compound	system	functional	result
metathesis reaction TaH3Br2 + AlH3 → TaH4Br + AlH2Br in the gas phase	-	ωB97X-D3(BJ)	d(Ta-Br) for the reacting bond of reactant 1 2.40 Å; BO_Mayer(Ta–Br) of the reacting bond in reactant 1 1.21; q_Hirshfeld(Ta) in the first reactant 0.46 e; length of the aluminum–hydrogen bond that reacts in the second reactant 1.59 Å; Mayer bond index for the Al-H bond that reacts in the second reactant 0.95; Hirshfeld atomic charge q(Al) in the second reactant 0.49 e
gas-phase complex formed between TaBr5 and (CH3)2NNH2 before protolysis releases HBr and leaves Ta(CH3N(CH3)NH)Br4	singlet spin state	ωB97X-D3(BJ)	scissile Ta–Br bond distance 2.48 Å; MBO(Ta–Br) for the bond broken during the reaction 1.11; scissile H–N bond distance 1.02 Å; MBO(H–N) for the bond broken during the reaction 0.95; separation of the tantalum and nitrogen atoms between which the reaction forms a bond 2.35 Å; Ta-N Mayer bond order (bond formed by the reaction) 0.43
the gas-phase abstraction TaBr5 + GeH3 → TaBr4 + GeH3Br	-	ωB97X-D3(BJ)	d(Ta-Br) for the reacting bond of reactant 1 2.46 Å; BO_Mayer(Ta–Br) of the reacting bond in reactant 1 1.15; q_Hirshfeld(Ta) in the first reactant 0.48 e